Simulation summary

With DFT-PBEsol, we obtain for Hf<sub>2</sub>SnSiO<sub>8</sub> (I-4m2, no. 119) a m<sub>e</sub>* of 0.53 m0.